{"formula": "Si self-diffusion along the Σ3 (112)[1-10] symmetric tilt grain boundary in diamond-cubic Si", "case": "net charge 0 e", "xc": "r2SCAN", "remark": "not checked against measurements", "V_Si migration barrier along [1-10] [eV]": 1.04, "V_Si migration barrier along [11-1] [eV]": 1.43, "silicon self-interstitial migration barrier, [1-10] direction [eV]": 0.42, "silicon self-interstitial migration barrier, [11-1] direction [eV]": 1.56}